DFT results

At the r²SCAN level, one H substituting for O in amorphous InGaZnO4 (net charge -1, H bridging three Zn atoms at 1.78, 1.80 and 2.01 Å, minimum H–O separation 2.47 Å) (remark: a learned potential made the glass; this method's wavenumbers just missed their lab check) shows a harmonic ν_max of H of 1295 cm-1 and a H Bader charge of -0.50 e.